crystal  space group  system  method  remark  isotropic component of the aluminum-27 hyperfine interaction [MHz]  axial part b of the aluminum-27 hyperfine interaction (A∥ = A_iso + 2b) [MHz]
wurtzite AlN  P63mc  Si on Al's site next to Y on Al's site, charge 0, spin 1/2, about C1 symmetry, nucleus: Al with 4 N at 1.88 to 1.90 Å, 3.12 Å from the atom with the most spin  PBEsol on HSE06 geometries  the isotropic part lacks core polarization  64.3  2.19
α-Al2O3  R-3c  Ga on Al's site next to La on Al's site, charge -1, spin 1/2, about C1 symmetry, nucleus: Al with 6 O at 1.84 to 1.98 Å, 3.67 Å from the atom with the most spin  HSE06 hybrid DFT  this charge is never the stable one; the isotropic part lacks core polarization  7.39  0.36